Calculated properties

## Ag5Ge (#155)
linear response in r²SCAN results
electron-phonon coupling λ: 0.57

## GeSb2Se3S (R3m)
r²SCAN+rVV10 results
density: 5.56 g/cm³
energy above competing phases: 59 meV/atom
cohesive energy: 3.21 eV/atom

## chalcopyrite AgFeSe2
r2SCAN results
density: 5.56 g/cm³
cohesive energy: 3.47 eV/atom

## Y4CI5 (#12)
r²SCAN+rVV10 results
spin polarisation of the current, negative for the minority spin: 0.0 %
root-mean-square Fermi velocity: 2.56 10⁵ m/s
lowest plasma frequency of any direction: 0.45 eV
resistivity times mean free path: 56.5 10⁻¹⁶ Ω m²
resistivity times mean free path, along the best axis: 26.9 10⁻¹⁶ Ω m²
resistivity times mean free path, along the worst axis: 387.0 10⁻¹⁶ Ω m²

## SrHgIn (#194)
r2SCAN results
formation energy: -0.57 eV per atom

## TaSeS (#186)
r2SCAN results
width of the clear window above the lowest plasmon: 0.63 eV
width of the hyperbolic range of photon energy: 0.35 eV
yellowness b*: -3
least plasma energy over polarisations: 0.80 eV
transmittance of daylight through a film 200 nm thick: 2 %

## Ag3O (#193)
r2SCAN results
density: 9.14 g/cm³
energy above competing phases: 189 meV/atom
cohesive energy: 2.80 eV/atom
states at Fermi level: 0.40 per eV per atom

## BaPb3Se4 (#221)
r²SCAN+rVV10 results
density-of-states mass of the electrons: 0.16 mₑ
electron mass in the lightest direction: 0.18 mₑ
electron mass in the heaviest direction: 0.18 mₑ
electrons' distance to the next band at their edge: 0.30 eV
density-of-states mass of the holes: 0.40 mₑ
hole mass in the lightest direction: 0.21 mₑ